| compound | symmetry | case | functional | remark | ΔE_f [eV] |
|---|---|---|---|---|---|
| HfZr3S6Se2 | P1 | neutral Se interstitial, 24-atom cell, from the pure elements | MACE-MPA-0+D3(BJ) (machine-learned potential) | - | 1.3 |
| Sr2Zn5Sn3 | P4mm | neutral Sn vacancy (site 2 of 3), 30-atom cell, from the pure elements | MS-PBEl | doubtful: it includes the strain energy of another functional's geometry | 1.0 |
| Al7SiSr2 | P-4m2 | neutral missing aluminum atom (site 4 of 5), 40-atom supercell, referenced to the pure elements | r2SCAN+D4 | - | 0.5 |
| As2Ga7P3Sb2 | P1 | neutral missing antimony atom (site 1 of 2), 28-atom supercell, referenced to the pure elements | PBEsol | - | 2.6 |
| B4Ir4La | P42/n | neutral missing iridium atom, 36-atom supercell, referenced to the pure elements | HSE06 | doubtful: it includes the strain energy of another functional's geometry | 3.0 |
| GeHf2O8Ti | P2/m | neutral missing oxygen atom (next to 2 Ge and 1 Hf), 24-atom supercell, referenced to the pure elements | PBEsol | - | 4.8 |
| AgGa2Sc2 | P4/mbm | neutral missing scandium atom, 30-atom supercell, referenced to the pure elements | PET-OMAD-S (machine-learned potential) | - | 3.0 |
| Al5W2 | P4/mbm | neutral missing aluminum atom (site 2 of 2), W-rich limit, 42-atom supercell | mBEEF | doubtful: it includes the strain energy of another functional's geometry | 1.9 |
| IrLa2Ni4Sb3 | P-4m2 | neutral missing lanthanum atom, 30-atom supercell, referenced to the pure elements | r2SCAN+rVV10 | doubtful: it includes the strain energy of another functional's geometry | 4.6 |
| Al4TaTi | I-4m2 | neutral missing aluminum atom (next to 8 Al and 4 Ta), 24-atom supercell, referenced to the pure elements | r2SCAN | - | 1.7 |
| Pt5Se8Te2 | P-3m1 | neutral Se-on-Pt antisite (site 1 of 3), 45-atom cell, from the pure elements | PET-OMAD-S (machine-learned potential) | doubtful: it includes the strain energy of another functional's geometry | 1.5 |
| Ba2O6PbRu | I4/m | neutral missing oxygen atom (6-fold site), 30-atom supercell, referenced to the pure elements | MACE-MPA-0 (machine-learned potential) | - | 2.2 |
| HfSe | P63/mmc | neutral Hf vacancy, 36-atom cell, Se-rich | r2SCAN+SOC | doubtful: it includes the strain energy of another functional's geometry | -1.8 |
| Cu3Ir4O12 | Im-3 | neutral copper antisite on the iridium site, 38-atom supercell, referenced to the pure elements | r2SCAN | - | 0.7 |
| AgF6SnTl | P312 | neutral interstitial lithium, 27-atom supercell, referenced to the pure elements | SCAN | doubtful: it includes the strain energy of another functional's geometry | -2.2 |
| Si | P2221 | neutral Si vacancy (site 3 of 7), 72-atom cell, from the pure elements | BEEF-vdW | doubtful: it includes the strain energy of another functional's geometry | 3.6 |
| ZrPd5Ag2 | I4/mmm | neutral H interstitial, 32-atom cell, from the pure elements | SG4 | doubtful: it includes the strain energy of another functional's geometry | -0.2 |
| Au8CaPt4 | C2/m | neutral missing gold atom (next to 5 Au, 1 Ca and 4 Pt), 26-atom supercell, referenced to the pure elements | PBEsol | - | 0.8 |
| Cd4HgS6Zn | P3m1 | neutral missing cadmium atom (site 4 of 4), 36-atom supercell, referenced to the pure elements | HSE06 | doubtful: it includes the strain energy of another functional's geometry | 5.0 |
| Au3Bi5Sb | P31m | neutral interstitial boron, 27-atom supercell, referenced to the pure elements | r2SCAN | doubtful: it includes the strain energy of another functional's geometry | 2.0 |
| AgCu2Zn3 | P4/mmm | neutral silver antisite on the zinc site (14-fold site), 24-atom supercell, referenced to the pure elements | HSE06 | doubtful: it includes the strain energy of another functional's geometry | 0.6 |
| CGeY3 | Cmcm | neutral germanium antisite on the carbon site, 30-atom supercell, referenced to the pure elements | HSE06 | doubtful: it includes the strain energy of another functional's geometry | 0.2 |
| ordered ZnS0.5Se0.5 | Pmc21 | neutral missing selenium atom (site 2 of 2), 32-atom supercell, referenced to the pure elements | rev-vdW-DF2 | doubtful: it includes the strain energy of another functional's geometry | 2.9 |
| YScN2 | R3m | neutral N interstitial, 48-atom cell, from the pure elements | r2SCAN+D3(BJ) | - | 2.7 |